Simulation summary

Within r²SCAN + T-matrix and Boltzmann transport, the Mo_B defect in zinc-blende BP (F-43m) (q = -1, no scattering by free electrons or holes) (remark: this method missed its lab check on dopants that give free carriers) is found to have a threshold defect concentration (10% decrease in lattice thermal conductivity κ_lat, 300 K) of 9.5e+17 cm⁻³ and a threshold defect concentration (50% decrease in lattice thermal conductivity κ_lat, 300 K) of 2.5e+19 cm⁻³.
Within r²SCAN+rVV10, the etch step (*O)2SiF2 + HCl(g) → (*O)SiClF2 + *OH (HCl breaking the Si-O back bond) on a-SiO2 with 4.1 F atoms/nm² (Si site, starting coordination 2 F (1.56, 1.58 Å) + 2 O (1.60, 1.61 Å), rupture of the 1.61 Å bond, lateral cell area 1.45 nm²) (remark: one patch of a glass that a learned potential made; one site of one small amorphous model; the surface is metastable, as it has a lower form) is found to have a Si-Cl distance at the transition state (a bond that the reaction forms) of 2.42 Å, a O-H distance at the transition state (a bond that the reaction forms) of 1.10 Å, a chlorine–hydrogen separation in the transition state for the bond that breaks of 1.66 Å, a silicon–oxygen separation in the transition state for the bond that breaks of 1.77 Å and a ν_imag(TS) (lower bound) of 308 1/cm.
Within r²SCAN+rVV10, a Mo atom (bonded to 2 O and 2 Cl, and to O of the surface) of intact adsorbed MoO2Cl2 on Si0.5Ge0.5(100) slab with one Si-bound OH and one Ge-bound H per dimer, alternating between the two sides of the row (0.82 nm⁻² coverage) (remark: one random arrangement of the alloy; at best metastable, as a reacted form is lower) is found to have a Mo-O bond length (min) of 1.67 Å, a maximum Mo–O bond length of 1.69 Å, a Mo-Cl bond length (min) of 2.29 Å, a maximum Mo–Cl bond length of 2.30 Å, a Mo–O bond length to the surface of 2.35 Å and a vertical position with respect to the top non-H surface atom prior to adsorption of 1.5 Å.
Within r²SCAN + harmonic transition-state theory, a regular silicon-silicon bond near the interface of SiO2 on Si0.75Ge0.25(001) biaxially strained to match silicon (1.6 Å into the Si0.75Ge0.25 from interface 1, total charge 0, reaction: Si-Si + HF → Si-F + H-Si) (remark: one path at one site in one model; only H's modes are counted; no tunnelling; not checked against measurements) is found to have a hydrogen-to-deuterium isotope effect on the forward reaction rate at 125 °C of 3.6 and a hydrogen-to-deuterium isotope effect on the forward reaction rate at 400 °C of 2.3.
An In atom (neighbours O at 2.11, 2.12, 2.12, 2.20, 2.26 and 2.34 Å; nearest metal In at 3.16 Å; 4.02 Å from the defect) at an O vacancy holding two H (charge +1; as one H on metal and a hydroxyl; the missing O was bonded to 1 In and 2 Ga; nearest metals Ga at 2.0 Å, Ga at 2.2 Å, In at 2.3 Å, Zn at 2.9 Å and Zn at 3.0 Å) in am-InGaZnO4 was studied in HSE06 on r²SCAN geometries (remark: a learned potential made the glass; it may ionize in a larger cell; this form is never the stable one in HSE06), where its Ns↑ − Ns↓ in the atom's PAW sphere equals 0.005 electrons, its l = 1 projected spin population in the atom's PAW augmentation sphere equals 0.001 electrons and its net spin of d character in the atom's projector augmented-wave sphere equals 0.000 electrons.
Within LC-ωPBE-D3(BJ)/SMD//B3LYP-D4, the aqueous cleavage of the Si-N bond of Si(NH2)2(OH)-NHSiH3 (a cluster model of silicon nitride) by water (helped by H3PO4) (3 further explicit waters, etchant at 1 mol/L, associative path) (remark: this method missed its lab check) is found to have a Gibbs energy of the eighth transition state relative to the separated reactants (Si-N breaks, 25 °C) of -19.8 kJ/mol and a ΔG of the product complex vs. separated reactants (25 °C) of -46.9 kJ mol⁻¹.
Cp adsorbed on Al-terminated Al3Ti(110) was studied in r²SCAN+rVV10//rev-vdW-DF2 (remark: the same calculation in rev-vdW-DF2 missed its lab check), where its ΔE_form (ref. CH4(g) and H2(g)) equals 5.94 eV.
Within LAK with a full core hole on r²SCAN geometries, an O atom (neighbours Ga at 1.81 Å (which has 4 O), Zn at 1.87 Å (4 O), In at 2.27 Å (6 O)) in amorphous In-Ga-Zn oxide (In:Ga:Zn = 3:1:2) (defect-free, quenched sample 3, rearranged to a lower form, 1 eV broadening, energy scale calibrated to ZnO's measured peak) (remark: such values missed their lab check; a learned potential made the glass) is found to have an O K-edge absorption onset at a cross section of 0.25 Mb of 531.73 eV, a center of gravity of the O K-edge absorption from 528 to 548 eV of 538.81 eV, a X-ray absorption peak energy Ep (O K edge, 1st of 2 peaks) of 533.5 eV and an energy position of oxygen K-edge XANES peak 2 of 2 of 544.0 eV.
Within LAK ΔSCF on r²SCAN geometries, an O atom (neighbours Zn at 1.94 Å (which has 4 O), In at 2.09 Å (5 O), In at 2.10 Å (5 O)) in amorphous In-Ga-Zn oxide (In:Ga:Zn = 3:2:1) (defect-free, quenched sample 2) (remark: not checked against measurements; a learned potential made the glass) is found to have an O 1s BE shift vs. mean O BE of the defect-free film of -0.35 eV.
Within r²SCAN+rVV10, w-Al0.67Sc0.33N:La with La at 4.17% of cation sites (0 GPa, Al30Sc16La2N48 quasirandom supercell, single configuration) is found to have a √(C33^D/ρ) of 8.39 km s⁻¹.
Within PBE0-D3(BJ), gaseous Cr(dmap)3 (dmap: 1-dimethylamino-2-propoxo) is found to have a shortest Cr-O distance, centre to ligand of 1.891 Å, a maximum Cr-O distance between the central atom and its ligands of 1.921 Å, a shortest Cr-N distance, centre to ligand of 2.227 Å, a maximum Cr-N distance between the central atom and its ligands of 2.346 Å, a partial charge on the central Cr from IAO population analysis of 1.41 e and a central-atom Cr charge from Bader charge analysis of 1.81 e.
the surface reaction IrH(PF3)3(a) → IrH(PF3)2(a) + PF3(a) over Si-terminated IrSi(011) (axes b < a < c) was studied in r²SCAN+rVV10//rev-vdW-DF2 (remark: this method puts whole depositions too far uphill), where its ΔE_rxn (species adsorbed separately) equals -1.08 eV.